Computed values

KCuGaBO<sub>4</sub> (space group #82) was studied in MS1, where its heat of formation equals -1.62 eV per atom.
HfZr<sub>2</sub>TiO<sub>8</sub> (space group #35) was studied in LAK, where its calculated E<sub>gap</sub> equals 3.11 eV.
ZnP (space group #2) was studied in optB86b-vdW, where its calculated E<sub>gap</sub> equals 0.00 eV.
Within HSE06, Ba2CdAl2O6 (space group C2/m) (remark: without LO-TO splitting) is found to have an ω<sub>max</sub>(Γ) of 929 cm-1.
Within r2SCAN+SOC, Ca2Pd3Ag (space group R-3m) is found to have a V/N of 19.4 Å³/atom.
SrMgO<sub>2</sub> (space group #152) was studied in r2SCAN, where its heat of formation equals -2.85 eV per atom.
Ca<sub>2</sub>CuNiGe<sub>2</sub> (space group #115) was studied in PET-OMat-S (machine-learned potential) (remark: without LO-TO splitting), where its ω<sub>max</sub>(Γ) equals 219 cm-1.
Within r2SCAN, ScCoFeGe<sub>2</sub> (space group #119) (-0.75% biaxial strain in the (001) plane) is found to have a relative change in the (001) interplanar spacing of 0.608 %.